At the r2SCAN+rVV10, with independent particles level, Nb5SiSb2 (Pnma) shows an imaginary part of the film's refractive index at 193 nm of 2.34, a film refractive index at 193 nm of 2.03 and a thickness for OD 3 at 193 nm of 45 nm. At the r2SCAN with the gap of HSE06, with independent particles level, KPt2Se3 (R-3m) shows an imaginary part of the film's refractive index at 193 nm of 1.65 and a film refractive index at 193 nm of 2.27. At the r2SCAN, with independent particles level, Hf₂Ir₅InB₂ (P4/mbm) shows an imaginary part of the film's refractive index at 193 nm of 2.33, a film refractive index at 193 nm of 2.11 and a thickness for OD 3 at 193 nm of 45 nm. At the r2SCAN, with independent particles level, CoRuB₂ (Cmcm) shows an imaginary part of the film's refractive index at 193 nm of 1.97 and a film refractive index at 193 nm of 2.22. At the r2SCAN, with independent particles level, Hf₃CN (R3m) shows an imaginary part of the film's refractive index at 193 nm of 1.67 and a film refractive index at 193 nm of 2.19. At the r2SCAN with the gap of HSE06, with independent particles level, CdHfS₃ (R3̄) shows an imaginary part of the film's refractive index at 193 nm of 1.28 and a film refractive index at 193 nm of 2.43. At the r2SCAN with the gap of HSE06, with independent particles level, Ga2Al3SI9 (P1) shows an imaginary part of the film's refractive index at 193 nm of 1.14 and a film refractive index at 193 nm of 2.22. According to r2SCAN, with independent particles, ThPt₁₅In₂Sn₂ (R3̄m) has an imaginary part of the film's refractive index at 193 nm of 2.15, a film refractive index at 193 nm of 2.01 and a thickness for OD 3 at 193 nm of 49 nm. At the r2SCAN+rVV10 with the gap of HSE06, with independent particles level, HgWS₂ (P3̄m1) shows an imaginary part of the film's refractive index at 193 nm of 2.08, a film refractive index at 193 nm of 2.15 and a thickness for OD 3 at 193 nm of 50 nm. At the r2SCAN, with independent particles level, ReNiB (Pnma) shows an imaginary part of the film's refractive index at 193 nm of 2.13, a film refractive index at 193 nm of 1.82 and a thickness for OD 3 at 193 nm of 50 nm. According to r2SCAN+D4, with independent particles, Hf₄C₃Cl₂ (P3̄m1) has an imaginary part of the film's refractive index at 193 nm of 1.29 and a film refractive index at 193 nm of 2.12. At the r2SCAN, with independent particles level, LuSc₂Pt₃ (Cmmm) shows an imaginary part of the film's refractive index at 193 nm of 2.42, a film refractive index at 193 nm of 1.60 and a thickness for OD 3 at 193 nm of 44 nm. According to r2SCAN, with independent particles, InN (Pa3̄) has an imaginary part of the film's refractive index at 193 nm of 1.34 and a film refractive index at 193 nm of 2.05. At the r2SCAN+U with the gap of HSE06, with independent particles level, NbV3O8 (Immm) shows an imaginary part of the film's refractive index at 193 nm of 1.38 and a film refractive index at 193 nm of 2.20. At the r2SCAN+U with the gap of HSE06, with independent particles level, TaV₃O₈ (Immm) shows an imaginary part of the film's refractive index at 193 nm of 1.01 and a film refractive index at 193 nm of 2.20. At the r2SCAN with the gap of HSE06, with independent particles level, orthorhombic antiperovskite Ca₃SiO (Pnma) shows an imaginary part of the film's refractive index at 193 nm of 1.52 and a film refractive index at 193 nm of 1.23. According to r2SCAN, with independent particles, PrRu₄B₄ (P4₂/n) has an imaginary part of the film's refractive index at 193 nm of 1.97, a film refractive index at 193 nm of 1.83 and a thickness for OD 3 at 193 nm of 54 nm. According to r2SCAN with the gap of HSE06, with independent particles, NaGeN (P6₃mc) has an imaginary part of the film's refractive index at 193 nm of 1.74 and a film refractive index at 193 nm of 2.45. According to r2SCAN, with independent particles, Sc₂Ir₅InB₂ (P4/mbm) has an imaginary part of the film's refractive index at 193 nm of 2.17, a film refractive index at 193 nm of 1.78 and a thickness for OD 3 at 193 nm of 49 nm. At the r2SCAN, with independent particles level, In₈Al (I4/mmm) shows an imaginary part of the film's refractive index at 193 nm of 1.85 and a film refractive index at 193 nm of 0.10. According to r2SCAN+rVV10 with the gap of HSE06, with independent particles, NaGe₃N₄ (Aea2) has an imaginary part of the film's refractive index at 193 nm of 0.92 and a film refractive index at 193 nm of 2.49. At the r2SCAN, with independent particles level, PaAu2Sn (P63/mmc) shows an imaginary part of the film's refractive index at 193 nm of 2.12, a film refractive index at 193 nm of 1.56 and a thickness for OD 3 at 193 nm of 51 nm. According to r2SCAN, with independent particles, BaOs₂Si₂ (Fddd) has an imaginary part of the film's refractive index at 193 nm of 1.91, a film refractive index at 193 nm of 2.09 and a thickness for OD 3 at 193 nm of 55 nm. According to r2SCAN+rVV10 with the gap of HSE06, with independent particles, ordered Sn₀.₂₅Ge₀.₇₅Te (R3m) has an imaginary part of the film's refractive index at 193 nm of 2.13 and a film refractive index at 193 nm of 0.97. According to r2SCAN, with independent particles, ReOsB₄ (Pmm2) has an imaginary part of the film's refractive index at 193 nm of 2.29, a film refractive index at 193 nm of 2.29 and a thickness for OD 3 at 193 nm of 45 nm. According to r2SCAN with the gap of HSE06, with independent particles, Y2AlTeSeBr3Cl2 (C2) has an imaginary part of the film's refractive index at 193 nm of 1.14 and a film refractive index at 193 nm of 2.21. At the r2SCAN with the gap of HSE06, with independent particles level, K₂Pt₃SnS₆ (R3̄m) shows an imaginary part of the film's refractive index at 193 nm of 1.69 and a film refractive index at 193 nm of 2.18. According to r2SCAN+rVV10 with the gap of HSE06, with independent particles, ordered Sn₀.₇₅Ge₀.₂₅Te (R3m) has an imaginary part of the film's refractive index at 193 nm of 1.90 and a film refractive index at 193 nm of 1.06. At the r2SCAN+U with the gap of HSE06, with independent particles level, NbVO3F (Cc) shows an imaginary part of the film's refractive index at 193 nm of 0.96 and a film refractive index at 193 nm of 2.28. At the r2SCAN, with independent particles level, WReSi2 (P-6m2) shows an imaginary part of the film's refractive index at 193 nm of 2.73, a film refractive index at 193 nm of 2.82 and a thickness for OD 3 at 193 nm of 37 nm. At the r2SCAN, with independent particles level, MnNi₄Ga₂Al (R3̄m) shows an imaginary part of the film's refractive index at 193 nm of 2.12, a film refractive index at 193 nm of 1.97 and a thickness for OD 3 at 193 nm of 50 nm. According to r2SCAN with the gap of HSE06, with independent particles, BiCdO₂Br (Pnma) has an imaginary part of the film's refractive index at 193 nm of 1.21 and a film refractive index at 193 nm of 2.43.